r²SCAN+rVV10 shifted to the HSE06 gap predicts that AmNaCs2I6 in Fm-3m has a direct absorption at 589 nm of 9.7 per μm and an efficiency of an ideal solar cell 0.5 μm thick by direct absorption of 22.7 %. r²SCAN with spin–orbit coupling gives RhCo5 in C2/m a magnetic anisotropy constant of 0.11 MJ/m³, a magnetic anisotropy energy of 0.0099 meV per magnetic atom, a magnetic anisotropy field of 0.16 T, a magnetic hardness parameter of 0.21 and a bound on the energy product of 208 kJ/m³.